Computed values

otherwise H-passivated Si(001)-(2×1) surface, band of the rock of AsH2 bonded to Ge (one mode per cell) at the reacting site after the step AsH3(g) → AsH2* + H* (at the two atoms of one dimer (bare Ge and bare Ge)), 2.4 nm² per periodic cell / rev-vdW-DF2 (remark: not checked against measurements; the product may have lower forms) / out-of-plane IR intensity per cell: 0.3 km/mol
amorphous SiO2 surface with 4.1 OH groups per nm², band of the C-H stretch of CH bonded to two C and Hf (5 modes per cell) at the reacting site before the step O-H* + O-Hf(C5H5)(NMe2)2* → (O)2Hf(C5H5)(NMe2)* + HNMe2 (earlier: HfCp(NMe2)3 binds at O-H and loses NMe2 as HNMe2), 1.5 nm² per periodic cell / GGA-PBEsol (remark: not checked against measurements; one small patch, and a learned potential made the glass; rough, from few k-points) / per-cell infrared absorption intensity summed over x and y in the surface plane: 6.3 km/mol